DFT results

Within phonons at Γ and the response to a field (r2SCAN+rVV10), tetragonal Cd5OS4 (space group I-4m2, tetragonal) is found to have a static dielectric constant used in AMSET of 9.7 and an effective polar-mode energy E_po of 39 meV.